## CoAl3 (space group P4/mmm), +2.4% biaxial strain in the (001) plane
DFT-PBEsol results
DOS near EF (about ±0.2 eV): 0.519 states/eV per atom
average vF: 5.157 10⁵ m/s
mean in-plane stress σ∥ (positive = tensile): 4.048 GPa

## Hf2NSe (space group Pmm2)
DFT-PBE results
DOS near EF (about ±0.2 eV): 0.481 states/eV per atom
average vF: 3.622 10⁵ m/s

## fcc Ti
DFT-PBEsol results
DOS near EF (about ±0.2 eV): 1.651 states/eV per atom
average vF: 3.550 10⁵ m/s
arithmetic mean of the Voigt and Reuss shear moduli: 35.70 GPa
Young's modulus E in the Hill approximation: 97.14 GPa
single-crystal elastic constant C11: 136.9 GPa
single-crystal elastic constant C12: 105.7 GPa
experimental value: Ti (P63/mmc): Young's modulus 115.7 GPa (293 K); Ti (α (hcp), P63/mmc): shear modulus 42 GPa (polycrystal, 298 K)

## CoNi2Pd (space group Cmmm), on the lattice of CoNi2Cu
DFT-PBE results
DOS near EF (about ±0.2 eV): 1.287 states/eV per atom
average vF: 2.513 10⁵ m/s
spin polarization ratio near the Fermi energy: -75.98 %
largest local spin magnetic moment μ_spin: 1.786 μ_B
free-carrier plasma energy averaged over all directions: 6.275 eV
ρ × λ (directional average): 5.664 10⁻¹⁶ Ω m²

## RhTe (space group F-43m)
DFT-PBE results
DOS near EF (about ±0.2 eV): 0.966 states/eV per atom
average vF: 6.050 10⁵ m/s
relative energy E_rel (reference: P63/mmc structure): 259.4 meV atom⁻¹

## TaSe2, sheet, on the lattice of MoSe2
DFT-PBE results
DOS near EF (about ±0.2 eV): 0.956 states/eV per atom

## Ga4NAsSb2 (space group R3m)
DFT-PBE results
DOS near EF (about ±0.2 eV): 0.194 states/eV per atom

## TiN
rev-vdW-DF2 results
DOS near EF (about ±0.2 eV): 0.415 states/eV per atom
average vF: 7.151 10⁵ m/s

## NiCoLa2 (space group R3m)
TPSS results
DOS near EF (about ±0.2 eV): 1.179 states/eV per atom

## CoPt2TiSi4 (space group Pm)
LAK results
DOS near EF (about ±0.2 eV): 0.269 states/eV per atom

## BiSnCuAu (space group P3m1), -2% biaxial strain in the (11-20) plane
DFT-r2SCAN results
DOS near EF (about ±0.2 eV): 0.405 states/eV per atom
average vF: 8.524 10⁵ m/s
strain energy per atom: 6.148 meV atom⁻¹
mean in-plane stress σ∥ (positive = tensile): -2.153 GPa

## ZrWSi2 (space group Pmc21)
DFT-PBEsol results
remark: doubtful: it relaxed to a cell whose proportions differ from the given one's by over 8%
DOS near EF (about ±0.2 eV): 0.661 states/eV per atom

## 4H-Ag (space group P63/mmc), +1.5% uniaxial strain along [1-100], other dimensions held
DFT-r2SCAN results
DOS near EF (about ±0.2 eV): 0.261 states/eV per atom
average vF: 14.23 10⁵ m/s

## Ba2TaSnO6 (space group P4/mmm)
revTPSS results
DOS near EF (about ±0.2 eV): 0.091 states/eV per atom

## NiMnB2P2 (space group Pm), +2.4% biaxial strain in the (010) plane
DFT-r2SCAN results
DOS near EF (about ±0.2 eV): 0.247 states/eV per atom
spin polarization ratio near the Fermi energy: -24.02 %
largest local spin magnetic moment μ_spin: 2.150 μ_B

## NbWSe4 (space group P-6m2)
DFT-r2SCAN results
DOS near EF (about ±0.2 eV): 0.460 states/eV per atom

## Al9Ni (space group P-6m2)
DFT-PBEsol results
DOS near EF (about ±0.2 eV): 0.391 states/eV per atom

## SnCd3Se4 (space group Cmmm), on the lattice of Cd3ZnSe4
vdW-DF-cx results
DOS near EF (about ±0.2 eV): 0.143 states/eV per atom

## Ni2PtCoSi4 (space group Pm), +2.4% biaxial strain in the (001) plane, other dimensions held
DFT-PBEsol results
DOS near EF (about ±0.2 eV): 0.299 states/eV per atom
strain energy per atom: 19.16 meV atom⁻¹
mean in-plane stress σ∥ (positive = tensile): 9.630 GPa

## ordered Hf0.5Zr0.5C (space group R-3m), -2% biaxial strain in the (0001) plane
DFT-PBEsol results
DOS near EF (about ±0.2 eV): 0.151 states/eV per atom
average vF: 5.796 10⁵ m/s
strain energy per atom: 16.82 meV atom⁻¹
mean in-plane stress σ∥ (positive = tensile): -11.12 GPa

## Ti2Ni (space group Fm-3m)
RPBE results
DOS near EF (about ±0.2 eV): 1.857 states/eV per atom
average vF: 1.975 10⁵ m/s

## ZnAgZrC2 (space group I-4m2), -0.8% biaxial strain in the (001) plane
revPBE results
DOS near EF (about ±0.2 eV): 0.439 states/eV per atom
strain energy per atom: 1.600 meV atom⁻¹
mean in-plane stress σ∥ (positive = tensile): -1.509 GPa

## ordered Hf0.5Ti0.5C (space group P-6m2)
DFT-r2SCAN results
DOS near EF (about ±0.2 eV): 0.124 states/eV per atom

## GeWS2Te2 (space group P3m1)
rev-vdW-DF2 results
DOS near EF (about ±0.2 eV): 0.557 states/eV per atom

## Al3Ag2 (space group P-3m1)
DFT (LDA) results
DOS near EF (about ±0.2 eV): 0.337 states/eV per atom

## LaB6 (space group Pm-3m), +3% biaxial strain in the (001) plane
DFT-PBE results
DOS near EF (about ±0.2 eV): 0.137 states/eV per atom

## Li6CoPb2 (space group P-62m)
DFT (LDA) results
DOS near EF (about ±0.2 eV): 0.674 states/eV per atom
spin polarization ratio near the Fermi energy: -57.74 %
largest local spin magnetic moment μ_spin: 1.265 μ_B

## TaHfSSe3 (space group P3m1)
PBE+D3(BJ) results
DOS near EF (about ±0.2 eV): 0.415 states/eV per atom
arithmetic mean of the Voigt and Reuss shear moduli: 30.39 GPa
Young's modulus E in the Hill approximation: 73.10 GPa
single-crystal elastic constant C11: 125.2 GPa
single-crystal elastic constant C12: 23.98 GPa
single-crystal elastic constant C13: 12.12 GPa

## WSe3 (space group P4/nmm)
revTPSS results
remark: doubtful
DOS near EF (about ±0.2 eV): 0.300 states/eV per atom

## AlGaCu3Ce (space group P2/m), +2.4% biaxial strain in the (010) plane, other dimensions held
DFT (LDA) results
remark: doubtful
DOS near EF (about ±0.2 eV): 1.155 states/eV per atom

## ScN (space group Fm-3m), on the lattice of NbN
vdW-DF-cx results
DOS near EF (about ±0.2 eV): 0.031 states/eV per atom

## YBaAs (space group I4/mmm), -2% biaxial strain in the (110) plane
DFT-PBE results
DOS near EF (about ±0.2 eV): 1.008 states/eV per atom
strain energy per atom: 9.187 meV atom⁻¹
mean in-plane stress σ∥ (positive = tensile): -2.642 GPa